DFT results

| Crystal | System | Functional | Remark | Result |
|---|---|---|---|---|
| non-crystalline SiO2 with 4.1 surface OH groups per square nanometer | reaction C3H9OSi* + H* → C3H10OSi at a full inhibitor layer of hexamethyldisilazane (bound by SiMe3(NHSiMe3) + H* → SiC3H9* + SiC3H11N; 2.8 per nm²), lateral cell area: 1.45 nm² | transition-state theory on optB88-vdW//r²SCAN+rVV10 | r2SCAN+rVV10 missed its lab check on layers' densities and losses; a lower path may exist; an unconfirmed saddle; one patch of a glass that a learned potential made; the loss may only thin the layer; the slab has a lower form; with estimated vibrations | log10 of the net rate per site in s⁻¹ at 150 °C, ignoring competing reactions -6.0; log10 of the net rate per site in s⁻¹ at 250 °C, ignoring competing reactions -1.4; log10 of the net rate per site in s⁻¹ at 350 °C, ignoring competing reactions 1.2; log10 of the net rate per site in s⁻¹ at 450 °C, ignoring competing reactions 3.0 |
| amorphous Si3N4 surface with 4.3 NH2 nm⁻² and 4.3 NH nm⁻² | reaction [C4H11N]* + HfCl4 → [C4H11N]·HfCl4 at a full inhibitor layer of butylamine (bound by BuNH2 → C4H11N*; 1.7 per nm²), less one molecule per cell,, in-plane cell area 1.16 nm², pressure of the gas 10 Pa | transition-state theory on ωB97M-V//r²SCAN+rVV10 | not checked against measurements; its edge-sharing tetrahedra may be unusually reactive; one patch of a glass that a learned potential made; the reference layer relaxed to a lower form; the slab has a lower form; with estimated vibrations | log10 of the net rate per site in s⁻¹ at 150 °C, ignoring competing reactions -22.1; log10 of the net rate per site in s⁻¹ at 250 °C, ignoring competing reactions -13.9; log10 of the net rate per site in s⁻¹ at 350 °C, ignoring competing reactions -8.3 |